At the r2SCAN+rVV10 level, a free-standing (111) film of 5 cation layers cut from polar orthorhombic (Pca21) ZrO2 (polar axis c, with 1 × (O replaced by N on the positive face and H⁺ added on the negative face) per 46 Å² cell) (remark: not checked against measurements) shows a mean cation–O bond length for 2-coordinate O on the negatively polarized surface of 2.01 Å, a mean QTAIM charge of O coordinated by 2 cations at the negative-polarization surface of -1.28 e, a mean cation–O bond length for 3-coordinate O on the negatively polarized surface of 2.16 Å, a mean QTAIM charge of O coordinated by 3 cations at the negative-polarization surface of -1.34 e, a mean cation–O bond length for 4-coordinate O on the negatively polarized surface of 2.19 Å and a mean QTAIM charge of O coordinated by 4 cations at the negative-polarization surface of -1.34 e.